Calculated properties

Task: estimate the DFT-HSE06 result for MgCd2O3 (magnesium cadmium oxide) (P-3m1, No. 164) (biaxially strained by +1.5% in the (0001) plane, cell otherwise fixed).
Answer: calculated smallest direct gap 1.969 eV

Task: estimate the DFT-r2SCAN result for CaLa2SnO6 (calcium lanthanum tin oxide) (R3, No. 146).
Answer: ε(0) 24.8

Q: What does DFT-PBEsol give for Al4NP2As (Pm)?
A: The E_f is -0.59 eV per atom.

Task: estimate the DFT-PBEsol result for intermetallic IrRu7 (Fm-3m, No. 225) (remark: without LO-TO splitting).
Answer: highest Γ-point phonon frequency 213 1/cm

Q: What does MACE-MPA-0 (machine-learned potential) give for zinc blende beryllium sulfide (-1% (111) biaxial strain)?
A: The atomic volume is 14.1 Å³ per atom.

Task: estimate the DFT-PBEsol result for In2AsN (P4/mmm, No. 123) (at p = 4 GPa).
Answer: density of states within about 0.2 eV of the Fermi energy 0.422 states/eV per atom and ⟨v_F⟩ 5.548 10⁵ m/s

Task: estimate the DFT-r2SCAN result for Ti3Al (Pmmn).
Answer: D_calc 4.256 g/cc, average nearest-neighbour interatomic distance 2.782 Å, cell length a 4.649 Å, b-axis lattice constant 5.586 Å, unit-cell edge length c 5.125 Å and minimum distance from Al to any other atom 2.797 Å
In the lab, Ti3Al (P63/mmc) shows a density of 4.2 g/cm³.

Task: estimate the r²SCAN+SOC result for Nb4CN3 (P-3m1).
Answer: density of states within about 0.2 eV of the Fermi energy 0.281 states/eV per atom

Task: estimate the TM result for intermetallic Mn9Co2Pt (P-3m1, No. 164) (remark: doubtful: it includes the strain energy of another functional's geometry).
Answer: E_f 0.07 eV per atom

Task: estimate the DFT-r2SCAN result for LaHfNbO6 (lanthanum hafnium niobium oxide) (P-31c, No. 163) (-1% (0001) biaxial strain).
Answer: frequency of the lowest Γ-point optical mode (negative values denote imaginary frequencies) 65.41 1/cm, average high-frequency dielectric constant 4.299, orientationally averaged refractive index in the long-wavelength limit 2.073 and birefringence n_∥ − n_⊥ relative to the optic axis -0.163

Task: estimate the DFT-PBEsol result for ordered Mg0.25Zn0.75Te (P-4m2, No. 115).
Answer: ε(0) 10.6

Q: What does DFT-r2SCAN give for ScGaN2 (Cm) (-2% uniaxial strain along [010])?
A: The atomic volume is 12.4 Å³ per atom.

Task: estimate the DFT-PBEsol result for lithium hexafluorogermanate (P-31m, No. 162).
Answer: frequency of the lowest Γ-point optical mode (negative values denote imaginary frequencies) 160.4 1/cm and lattice thermal conductivity κ_L along c at 300 K 3.723 W/(m·K)

Task: estimate the rev-vdW-DF2 result for HfPtS2Se2 (Cm, No. 8).
Answer: D_calc 7.576 g/cc, average nearest-neighbour interatomic distance 2.471 Å, cell length a 12.16 Å, b-axis lattice constant 3.652 Å, unit-cell edge length c 6.010 Å and β (conventional cell) 101.9 °

Task: estimate the DFT-r2SCAN result for SiCN2 (Pmn21, No. 31).
Answer: ε(0) 7.8

Task: estimate the rev-vdW-DF2 result for ZrNbGa2Sb2 (zirconium niobium gallium antimonide) (P4mm, No. 99).
Answer: E_f -0.36 eV per atom